First-principles data

When Sc6Ge2BiTe3 (#12) is calculated with DFT-r2SCAN, the unscreened Drude plasma energy is 2.73 eV, the minimum unscreened plasma energy over polarizations is 2.48 eV, the energy of the lowest-lying plasmon is 16.18 eV, the interband absorption onset energy is 0.58 eV, the α_s (opaque sample) is 58 % and the visible transmittance T_vis at a film thickness of 10 nm is 35 %. When Li8PoO6 (#148) is calculated with DFT-r2SCAN, the NN Li–O separation is 1.88 Å and the NN Po–O separation is 2.26 Å.